Calculations on NbMn2 (P6_3/mmc, #194) with SCAN yield a spin magnetic moment of Nb of 0.02 Bohr magnetons and a spin magnetic moment of Mn of 2.83 Bohr magnetons.
Calculations on A15 Nb3Al (Pm-3n) with r2SCAN+rVV10 yield a spin magnetic moment of Nb of 0.00 Bohr magnetons.